DFT (PBEsol) gives orthorhombic Ga3 N1 Sb2 [Pmm2, No. 25] a volume of 22 Å³/atom. r2SCAN meta-GGA predicts that tetragonal Cu2 Ga1 In1 [P4/mmm, No. 123] (in the Ir₂InGa lattice) has a ρ0λ within the basal plane of 8.601 10⁻¹⁶ Ω m² and a ρ × λ parallel to the c axis of 6.990 10⁻¹⁶ Ω m². HSE12s predicts that monoclinic H1 La1 S2 [P2₁/m, No. 11] has a theoretical min. direct gap of 3.391 eV. SG4 predicts that hexagonal Al1 Ta1 [P6̄m2, No. 187] has a density of electronic states g(E) within roughly 0.2 eV on either side of the Fermi level of 0.482 states/eV per atom and an avg. Fermi velocity vF of 5.968 10⁵ m/s. r2SCAN+SOC predicts that tetragonal Ba4 Ge1 P1 [P4/mmm, No. 123] has a density of electronic states g(E) within roughly 0.2 eV on either side of the Fermi level of 0.627 states/eV per atom. r2SCAN meta-GGA predicts that tetragonal Mg1 Pt4 Sb1 Zn1 [P4/mmm, No. 123] has a density of electronic states g(E) within roughly 0.2 eV on either side of the Fermi level of 0.271 states/eV per atom. PET-OMat-S (machine-learned potential) gives triclinic Ag1 Al2 Cu1 Se2 Te2 [P1, No. 1] (remark: without LO-TO splitting) an ω_max(Γ) of 335 cm^-1. r2SCAN meta-GGA gives TiTaRe2Mo4 [R-3m] a ρ(300 K) of 7 μΩ·cm.